DFT results

[DFT-PBEsol] NbRh5 [Cmmm]: Debye temperature derived from elastic moduli = 497.2 K
[DFT-PBEsol] AuAlS2 [P4_2/m]: Debye temperature derived from elastic moduli = 143.9 K
[DFT-PBEsol] Cd4Al3GaAs4S4 [R3m]: Debye temperature derived from elastic moduli = 291.0 K
[DFT (r2SCAN)] Pt4Au [C2/m]: Debye temperature derived from elastic moduli = 206.3 K